Formula  Symmetry  Functional  Result
potassium lead scandium chloride (KPbScCl6)  P-31c, no. 163  r2SCAN+rVV10  field gradient Vzz (K) 0.30 ×10²¹ V/m²; field gradient's asymmetry (K) 0.00; quadrupole coupling size (K) 0.436 MHz; highest NQR line (K) 0.218 MHz; field gradient Vzz (Pb) 7.52 ×10²¹ V/m²; field gradient's asymmetry (Pb) 0.00
K3As2Br9  P-3m1  r2SCAN+rVV10  electron density of states mass 0.36 m_e; effective density of conduction states at 300 K 5.5e+18 per cm³; distance to the next conduction band 0.77 eV; hole mass 1.0 m_e; hole density of states mass 2.8 m_e; effective density of valence states at 300 K 1.2e+20 per cm³
Y2Ni4In3 intermetallic  Cmce, no. 64  r²SCAN  colour CIELAB (L*) 76; colour CIELAB (a*) 3; colour CIELAB (b*) 1; colour CIELAB (C*) 3
CaFeSi4O10  P4/ncc, no. 130  r2SCAN+U  site moments (Fe) 3.45 μB